| Compound | Space group | Case | Method | Remark | Result |
|---|---|---|---|---|---|
| clean (110) facet of Mo | - | bis(ethylbenzene)molybdenum adsorbed on a full inhibitor layer of bis(dimethylamino)dimethylsilane (bound by SiMe2(NMe2)2 → SiC6H17N2* + ½ H2; 2.0 per nm²), in-plane cell area 1.54 nm² | optB88-vdW//r2SCAN+rVV10 | not checked against measurements; a structure isn't fully relaxed | non-dissociative adsorption energy (negative if bound) -1.08 eV |
| NH3(ads) → NH2(ads) + H(ads) on the W(110) surface | - | - | non-spin-polarized r2SCAN+rVV10//rev-vdW-DF2 | the same calculation in rev-vdW-DF2 missed its lab check; these minima needn't be the lowest | forward activation energy from the local minimum immediately preceding the transition state 0.853 eV; Ea,rev from the local minimum directly following the TS 1.833 eV |
| 4H-SiC | P63mc | vanadium (V, which isn't a vacancy) on Si's site, on the quasi-cubic site of Si, net spin 1 μB at charge 0 and 2 μB at charge -1 | DD-r2SCAN | such values missed their lab check | emission bandwidth at 0 K for electron capture by a center of charge 0 0.44 eV; PL FWHM (0 K, hole capture, initial charge -1) 0.43 eV |
| Bi5 Cu4 S10 | C2/m, #12 | relaxed using the r2SCAN functional, b the shortest axis and a the longest | HSE06 + Boltzmann transport with a constant relaxation time | the same calculation in r2SCAN missed its lab check on Hall coefficients for a constant mean free path; a component's sign depends on the scattering that is assumed; so anisotropic that a polycrystal's value can lie far from the mean | ordinary RH at 295 K (low-field limit, directional average, negative if electron-like) 4.01 ×10⁻¹⁰ m³/C |